At the DFT (r2SCAN) level, the neutral Ni_Ti defect in Ti₂Ni [I4/mcm] (supercell of 24 atoms) shows a DOS near E_F (about ±0.4 eV) of 1.268 states/eV per atom.

According to r2SCAN+SOC, a neutral Pt vacancy in PtCu6 [R-3m] (28-atom cell) has a DOS near E_F (about ±0.4 eV) of 0.309 states/eV per atom.

According to DFT (LDA), the (010) surface plane of strontium zirconium selenide (SrZrSe₃) [Pnma] (d_slab = 7.9 Å) has an electron affinity χ of 4.25 eV.

At the HSE06+D3(BJ) level, Cd substituting for Sb (3-fold site) in stibnite Sb2S3 [Pnma] (1 in 16) (remark: doubtful: it includes the strain energy of another functional's geometry) shows a substitution energy E_sub of 0.57 eV.